- CaNbO3 (Pnma), neutral O vacancy, site 8d at 0.2 0.54 0.7, O-rich: r2SCAN formation energy 5.9 eV
- spinel CoFe2O4 (Fd-3m), neutral Co vacancy, Co-rich: r²SCAN+U formation energy 4.1 eV
- Co3Sn2S2 (R-3m), neutral S vacancy, S-rich: r2SCAN formation energy 2.6 eV
- Sr2Ge3O8 (C2/m), neutral O vacancy, site 8j at 0.09 0.22 0.88, O-rich: r2SCAN (remark: Another defect let the crystal relax to a form that is 3 meV per atom lower, so the crystal is unstable at 0 K) formation energy 3.8 eV
- Ga5Mn2 (#127), neutral Mn monovacancy, Mn-rich conditions: r2SCAN formation energy 0.9 eV
- SnTi3C (#63), neutral Sn monovacancy, Sn-rich conditions: r2SCAN formation energy 3.2 eV
- La3B2N4 (Immm), neutral B vacancy, B-rich: r2SCAN formation energy 3.1 eV
- SrMgS2O8 (#148), neutral O monovacancy, 6c position, (x, y, z) = (0, 0, 0.32), oxygen-rich environment: r2SCAN formation energy 3.2 eV
- layered perovskite Ti2Ca3O7, neutral O monovacancy, 4a site (0, 0.32, 0.55), O-rich conditions: r2SCAN formation energy 5.3 eV
- Al2GaP3 (#9), neutral P monovacancy, 4a site (0.37, 0.42, 0.13), P-rich conditions: r2SCAN formation energy 4.3 eV
- monoclinic As2Se3 (P21/c), neutral As vacancy, site 4e at 0.11 0.18 0.49, As-rich: r²SCAN+rVV10 (remark: ends as Se on As's site beside a vacancy of Se) formation energy 1.4 eV
- Sn2Cu2Sr (#12), neutral Cu monovacancy, Cu-rich conditions: r2SCAN formation energy 0.7 eV
- Bi3Sr (#221), neutral Sr monovacancy, Sr-rich conditions: r²SCAN+rVV10 formation energy 2.8 eV
- Ru5Mg2B4 (#55), neutral Mg monovacancy, Mg-rich conditions: r2SCAN formation energy 3.0 eV
- Heusler AlZrCu2 (#225), neutral Al monovacancy, Al-rich conditions: r2SCAN (remark: ends as Cu on Al's site beside a vacancy of Cu) formation energy 1.3 eV
- CrB-type YSi, neutral Si monovacancy, Si-rich conditions: r2SCAN formation energy 2.7 eV
- V4SnO12 (#5), neutral vanadium monovacancy, 4c position, (x, y, z) = (0.21, 0.51, 0.5), vanadium-rich environment: r2SCAN formation energy 11.1 eV
- Al2LaGe2 (#164), neutral La monovacancy, La-rich conditions: r2SCAN formation energy 2.8 eV
- Ga2InAs3 (#9), neutral In monovacancy, In-rich conditions: r²SCAN+rVV10 formation energy 3.6 eV
- stannite ZnCu2GeS4, neutral Zn monovacancy, Zn-rich conditions: r2SCAN formation energy 2.0 eV
- Pt6Si5 (#11), neutral Pt monovacancy, 2e site (0.01, 0.25, 0.28), under Pt-rich conditions: r2SCAN formation energy 1.4 eV
- Rb3BAs2 (C2/c), neutral Rb vacancy, site 4e at 0 0.15 0.25, Rb-rich: r²SCAN+rVV10 formation energy 2.2 eV
- SnGeTe2 (#160), neutral Sn monovacancy, Sn-rich conditions: r²SCAN+rVV10 formation energy 0.0 eV
- ZrLa2S5 (#62), neutral La monovacancy, La-rich conditions: r2SCAN formation energy 8.1 eV
- Cu3NiO9P2 (#14), neutral P monovacancy, 4e site (0.03, 0.16, 0.86), under P-rich conditions: r²SCAN+U formation energy 11.5 eV
- Zr8C5N3 (#166), neutral C monovacancy, 3a site (0, 0, 0), C-rich conditions: r2SCAN formation energy 1.4 eV
- vasilite (Pd16S7), neutral Pd monovacancy, 8c position, (x, y, z) = (0.12, 0.12, 0.12), palladium-rich environment: r2SCAN formation energy 0.5 eV
- CoBaP2O7 (#2), neutral Ba monovacancy, Ba-rich conditions: r²SCAN+U formation energy 10.6 eV
- Y3Ni7B2 (P63/mmc), neutral Y vacancy, site 4f at 1/3 2/3 0.03, Y-rich: r2SCAN formation energy -0.2 eV
- oP10-CrB4, neutral B monovacancy, 4g (0.23, 0.68, 0), boron-rich growth: r2SCAN formation energy 2.5 eV
- Nb2ZnBa3O9 (#164), neutral Nb monovacancy, Nb-rich conditions: r2SCAN formation energy 13.7 eV
- Ga3InO6 (#2), neutral Ga monovacancy, Wyckoff 2i, x = 0.11, y = 0.17, z = 0.71, gallium-rich growth: r2SCAN formation energy 9.2 eV